When the zirconium cobalt silicide Zr3Co4Si4 (#71) is calculated with r2SCAN, the shear modulus is 116 GPa and the modulus of elasticity is 284 GPa.